[PBE0-D3(BJ)//ωB97X-D3(BJ)] Cl⁻ formation from gaseous MoF3Cl by electron-induced ion-pair dissociation, leaving MoF3⁺ (remark: not checked against measurements): thermodynamic threshold energy at 0 K = 9.33 eV
[ωB97M-V//ωB97X-D3(BJ)] gas-phase dissociative electron attachment e⁻ + ZrEt4 → ZrEt3⁻ + C2H5 (remark: not checked against measurements): thermodynamic threshold energy at 0 K = 2.53 eV
[CCSD(T)//ωB97X-D3(BJ)] gas-phase dissociative electron attachment e⁻ + AsH2(SMe) → AsH2⁻ + SMe (remark: not checked against measurements): thermodynamic threshold energy at 0 K = 1.19 eV
[B2GP-PLYP-D3(BJ)//ωB97X-D3(BJ)] gas-phase dissociative electron attachment e⁻ + ZnEt(OEt) → ZnEt⁻ + OEt (remark: not checked against measurements; a structure keeps a stray imaginary mode): thermodynamic threshold energy at 0 K = 2.96 eV